DFT results

Ti5Si4 (space group P4_12_12), substitutional aluminum on the silicon site (Al_Si) (site 2 of 2), 1 out of 16
functional: DFT-r2SCAN
average DOS within approximately ±0.4 eV of the Fermi level: 0.623 states/eV per atom

Ca3Ag6Sn4Si2 (space group C2/m)
functional: DFT-r2SCAN
average DOS within approximately ±0.4 eV of the Fermi level: 0.320 states/eV per atom
energy relative to the composition-weighted average of CaAg2Si2 and CaAg2Sn2 in their I4/mmm forms: 17.61 meV per atom

TaNbC2 (space group P4/mmm)
functional: rev-vdW-DF2
average DOS within approximately ±0.4 eV of the Fermi level: 0.334 states/eV per atom

Cu6Pt (space group I4/mmm)
functional: DFT-r2SCAN
average DOS within approximately ±0.4 eV of the Fermi level: 0.352 states/eV per atom

Al2Zr3 (space group P4_2/mnm)
functional: DFT-PBEsol
average DOS within approximately ±0.4 eV of the Fermi level: 1.032 states/eV per atom

SnPtPd (space group P-62m), substitutional nickel on the platinum site (Ni_Pt), 1 out of 9
functional: DFT-r2SCAN
average DOS within approximately ±0.4 eV of the Fermi level: 0.280 states/eV per atom

Zn8Pt (space group I4/mmm)
functional: vdW-DF3-opt2
average DOS within approximately ±0.4 eV of the Fermi level: 0.276 states/eV per atom

Zn3Au2Cu16Pt3 (space group P1), middle dopant–dopant configuration
functional: rev-vdW-DF2
average DOS within approximately ±0.4 eV of the Fermi level: 0.350 states/eV per atom

Pt5MnAs (space group P4/mmm)
functional: BEEF-vdW
average DOS within approximately ±0.4 eV of the Fermi level: 0.463 states/eV per atom
spin polarization near the Fermi level: 30.45 %
maximum site-projected spin moment: 3.919 μ_B

In4PdCa (space group P2_1/m), neutral indium monovacancy (V_In) (next to 6 In), supercell size: 24 atoms
functional: DFT-PBEsol
average DOS within approximately ±0.4 eV of the Fermi level: 0.414 states/eV per atom

CrTiC (space group R3m), neutral chromium monovacancy (V_Cr), supercell size: 36 atoms
functional: MS1
average DOS within approximately ±0.4 eV of the Fermi level: 0.745 states/eV per atom

IrNi7GeSi7 (space group Pm), Au substituting for Ni (site 7 of 7), 1 in 14
functional: DFT-HSE06
average DOS within approximately ±0.4 eV of the Fermi level: 0.200 states/eV per atom

W2N3 (space group Cm), substitutional molybdenum on the tungsten site (Mo_W) (site 1 of 3), 1 out of 12
functional: DFT-PBEsol
remark: doubtful: the average over energy may be far from the value at the Fermi level itself, and can even change the other way
average DOS within approximately ±0.4 eV of the Fermi level: 0.098 states/eV per atom

Zr3YN4 (space group Cmmm), neutral hydrogen interstitial (H_i), supercell size: 32 atoms
functional: HISS
average DOS within approximately ±0.4 eV of the Fermi level: 0.222 states/eV per atom

Ga2CuIr2MnTi2 (space group P-4m2), neutral iridium on the copper site (Ir_Cu), supercell size: 32 atoms
functional: DFT-PBEsol
average DOS within approximately ±0.4 eV of the Fermi level: 0.385 states/eV per atom

Ti3NiAg2Al15 (space group Cm)
functional: HSEsol
average DOS within approximately ±0.4 eV of the Fermi level: 0.349 states/eV per atom
energy relative to the composition-weighted average of TiNiAl5 and TiAgAl5 in their R3m forms: 12.49 meV per atom

Ca2Au3Sn2 (space group C2/m), neutral Ca-on-Sn antisite (13-fold site), 42-atom cell
functional: DFT-HSE06
average DOS within approximately ±0.4 eV of the Fermi level: 0.245 states/eV per atom

Ru2LaSb2 (space group Cmme), substitutional manganese on the ruthenium site (Mn_Ru) (5-fold site), 1 out of 12
functional: DFT-HSE06
average DOS within approximately ±0.4 eV of the Fermi level: 0.426 states/eV per atom
spin polarization near the Fermi level: -4.24 %
net spin magnetisation per cell: 4.3 μ_B
maximum site-projected spin moment: 4.209 μ_B

Ga9Ir2Ba (space group P6/mmm), substitutional platinum on the iridium site (Pt_Ir), 1 out of 4
functional: DFT-PBEsol
average DOS within approximately ±0.4 eV of the Fermi level: 0.239 states/eV per atom

Sn2CdTe3 (space group Fmmm)
functional: optB86b-vdW
average DOS within approximately ±0.4 eV of the Fermi level: 0.248 states/eV per atom

Nb6CN2 (space group P312), substitutional arsenic on the nitrogen site (As_N) (site 2 of 2), 1 out of 6
functional: DFT-PBEsol
average DOS within approximately ±0.4 eV of the Fermi level: 0.419 states/eV per atom

Y2RhGa6 (space group P-3)
functional: WC
average DOS within approximately ±0.4 eV of the Fermi level: 0.552 states/eV per atom

Y5Ir4In (space group P4/mmm)
functional: DFT-r2SCAN
average DOS within approximately ±0.4 eV of the Fermi level: 0.444 states/eV per atom

Pt3Nb (space group P2_1/m), substitutional bismuth on the niobium site (Bi_Nb) (site 2 of 2), 1 out of 8
functional: DFT-HSE06
average DOS within approximately ±0.4 eV of the Fermi level: 0.324 states/eV per atom